First-principles data

Q: What does LAK on r²SCAN geometries give for an O atom (bonded to 2 In, 1 Ga and 1 Zn at 2.03 to 2.24 Å) in amorphous InGaZnO4 (a-InGaZnO4) (defect-free, quenched sample 6) (remark: such values missed their lab check; a learned potential made the glass)?
A: The C_Q (e²qQ/h) of ¹⁷O is 4.08 MHz.

Task: estimate the LAK on r²SCAN geometries result for an O atom (bonded to 2 In and 1 Zn at 1.96 to 2.23 Å) in amorphous In-Ga-Zn oxide (In:Ga:Zn = 3:1:1) (defect-free, quenched sample 3) (remark: such values missed their lab check; a learned potential made the glass; the sign means little, as η is near 1).
Answer: C_Q (e²qQ/h) of ¹⁷O 4.69 MHz

Task: estimate the r2SCAN result for an O atom (bonded to 4 In; 2.83 Å from the defect) at an O vacancy holding one H (charge +1; as H on metal; the missing O was bonded to 1 In and 2 Ga; nearest metals Ga at 1.8 Å, In at 2.0 Å, Ga at 2.7 Å, Ga at 3.0 Å and In at 3.2 Å) in amorphous ternary oxide containing indium and gallium in a mole ratio of 1 to 1 (remark: such values missed their lab check; a learned potential made the glass).
Answer: C_Q (e²qQ/h) of ¹⁷O 1.75 MHz and quadrupole asymmetry parameter η 0.07

Task: estimate the HSE06 on r²SCAN geometries result for an O atom (bonded to 2 Ga and 2 Zn; 3.45 Å from the defect) at interstitial H (charge -1; as a hydroxyl; nearest metals Zn at 2.3 Å, Zn at 2.4 Å, Ga at 2.6 Å, Ga at 2.6 Å and Ga at 2.9 Å) in amorphous ternary oxide containing gallium and zinc in a mole ratio of 1 to 2 (remark: such values missed their lab check; a learned potential made the glass; metals trap two of the electrons, and in HSE06 such forms are almost never as stable as charge +1; the sign means little, as η is near 1).
Answer: C_Q (e²qQ/h) of ¹⁷O 2.56 MHz

Q: What does LAK on r²SCAN geometries give for an O atom (bonded to 2 In and 2 Zn at 1.98 to 2.47 Å) in amorphous phase of In-Ga-Zn-O with 5:1:6 cation stoichiometry (defect-free, quenched sample 1) (remark: such values missed their lab check; a learned potential made the glass; the sign means little, as η is near 1)?
A: The C_Q (e²qQ/h) of ¹⁷O is -2.22 MHz.

Q: What does HSE06 on r²SCAN geometries give for an O atom (bonded to 3 Ga; 2.65 Å from the defect) (the higher in coupling of 2 such) at interstitial H (charge -1; as H on metal; nearest metals Ga at 1.6 Å, Ga at 2.8 Å, Ga at 2.9 Å, Ga at 3.0 Å and Ga at 3.2 Å) in amorphous Ga2O3 (a-Ga2O3) (remark: such values missed their lab check; a learned potential made the glass; usually not the lowest form at this charge)?
A: The C_Q (e²qQ/h) of ¹⁷O is 6.52 MHz.

Q: What does r2SCAN give for an O atom (bonded to 3 In at 2.03 to 2.18 Å) in amorphous In2O3 (a-In2O3) (defect-free, quenched sample 2) (remark: such values missed their lab check; a learned potential made the glass)?
A: The C_Q (e²qQ/h) of ¹⁷O is 6.03 MHz and the quadrupole asymmetry parameter η is 0.46.

Task: estimate the r2SCAN result for an O atom (bonded to 1 In and 3 Zn at 1.95 to 2.09 Å) in amorphous phase of In-Ga-Zn-O with 3:1:2 cation stoichiometry (defect-free, quenched sample 2) (remark: such values missed their lab check; a learned potential made the glass).
Answer: C_Q (e²qQ/h) of ¹⁷O 3.26 MHz and quadrupole asymmetry parameter η 0.46

Task: estimate the LAK on r²SCAN geometries result for an O atom (bonded to 2 In and 1 Ga; 2.38 Å from the defect) at an O vacancy (charge +2; the missing O was bonded to 3 In and 1 Zn; nearest metals Zn at 2.1 Å, In at 2.2 Å, In at 2.8 Å, In at 2.9 Å and Ga at 3.1 Å) in amorphous phase of In-Ga-Zn-O with 2:1:1 cation stoichiometry (remark: such values missed their lab check; a learned potential made the glass; includes a lasting rearrangement of the glass).
Answer: C_Q (e²qQ/h) of ¹⁷O 4.60 MHz

Q: What does r2SCAN give for an O atom (bonded to 1 In and 3 Zn at 1.98 to 2.22 Å) in amorphous ternary oxide containing indium and zinc in a mole ratio of 1 to 5 (defect-free, quenched sample 1) (remark: such values missed their lab check; a learned potential made the glass)?
A: The C_Q (e²qQ/h) of ¹⁷O is 1.94 MHz and the quadrupole asymmetry parameter η is 0.52.

Q: What does HSE06 on r²SCAN geometries give for an O atom (neighbours Ga at 1.88 Å (which has 4 O), Zn at 1.96 Å (3 O), Zn at 2.06 Å (4 O), Zn at 2.17 Å (4 O); 2.98 Å from the defect) at an O vacancy holding one H (charge -1; as H on metal; the missing O was bonded to 1 In, 1 Ga and 2 Zn; nearest metals Zn at 2.0 Å, Ga at 2.0 Å, In at 2.1 Å, Zn at 2.3 Å and Zn at 3.4 Å) in amorphous phase of In-Ga-Zn-O with 1:1:2 cation stoichiometry (remark: such values missed their lab check; a learned potential made the glass; it may ionize in a larger cell; metals trap two of the electrons, and in HSE06 such forms are almost never as stable as charge +1)?
A: The C_Q (e²qQ/h) of ¹⁷O is 2.55 MHz and the quadrupole asymmetry parameter η is 0.49.

Task: estimate the LAK on r²SCAN geometries result for an O atom (bonded to 4 Zn; 2.87 Å from the defect) at an O vacancy (charge 0; the missing O was bonded to 4 Zn; nearest metals Zn at 1.5 Å, Zn at 1.7 Å, Zn at 2.0 Å, Zn at 2.1 Å and Zn at 2.8 Å) in amorphous ternary oxide containing gallium and zinc in a mole ratio of 1 to 5 (remark: such values missed their lab check; a learned potential made the glass).
Answer: C_Q (e²qQ/h) of ¹⁷O 1.70 MHz

Q: What does LAK on r²SCAN geometries give for an O atom (bonded to 4 In; 2.90 Å from the defect) at an O vacancy holding two H (charge 0; as two H on metals; the missing O was bonded to 3 In; nearest metals In at 1.9 Å, In at 2.1 Å, In at 2.1 Å, In at 3.7 Å and In at 3.7 Å) in amorphous In-Ga oxide (In:Ga = 3:1) (remark: such values missed their lab check; a learned potential made the glass)?
A: The C_Q (e²qQ/h) of ¹⁷O is 3.95 MHz.

Q: What does LAK on r²SCAN geometries give for an O atom (bonded to 3 Ga; 3.48 Å from the defect) at interstitial H (charge -1; as a hydroxyl; nearest metals In at 2.6 Å, In at 2.7 Å, Ga at 2.9 Å, Ga at 3.0 Å and Ga at 3.2 Å) in amorphous ternary oxide containing indium and gallium in a mole ratio of 1 to 2 (remark: such values missed their lab check; a learned potential made the glass; metals trap two of the electrons, and in HSE06 such forms are almost never as stable as charge +1; includes a lasting rearrangement of the glass)?
A: The C_Q (e²qQ/h) of ¹⁷O is 5.46 MHz.

Task: estimate the HSE06 on r²SCAN geometries result for an O atom (bonded to 1 In and 3 Zn at 1.94 to 2.17 Å) in amorphous ternary oxide containing indium and zinc in a mole ratio of 1 to 1 (defect-free, quenched sample 4) (remark: such values missed their lab check; a learned potential made the glass).
Answer: C_Q (e²qQ/h) of ¹⁷O 3.78 MHz

Q: What does LAK on r²SCAN geometries give for an O atom (bonded to 3 In and 1 Zn; 3.89 Å from the defect) at interstitial H (charge -1; as H on metal; nearest metals In at 1.8 Å, In at 2.0 Å, In at 2.9 Å, In at 3.0 Å and Ga at 3.0 Å) in amorphous phase of In-Ga-Zn-O with 4:1:1 cation stoichiometry (remark: such values missed their lab check; a learned potential made the glass; usually not the lowest form at this charge)?
A: The C_Q (e²qQ/h) of ¹⁷O is 1.70 MHz.